Computed values

Within HSE, interstitial C near the interface of SiO2 on 4H-SiC(1-100) (5.7 Å into the amorphous SiO2 from interface 1, bonded to 1 O + 1 Si at charge +2, bonded to 1 O + 2 Si at charge -2) (remark: one site in one model; a metastable level; includes a wider rearrangement of the stack; this method missed its lab check; includes rebonding) is found to have a vertical level above valence band of 4H-SiC (charge +2 to +1) of 3.07 eV, a relaxation energy after the vertical transition (charge +2 to +1) of 2.63 eV and a mass-weighted displacement ΔQ between the charge states (+2/+1) of 21.9 amu^½ Å.